Calculated properties

compound & symmetry & system & method & cell volume per atom [Å3/atom] \\
\hline
HfWGa & Imma & - & DFT-PBEsol & 17.0 \\
ZrMo2SiC4 & P3m1 & +0.5% biaxial strain in the (10-10) plane & DFT-HSE06 & 12.8 \\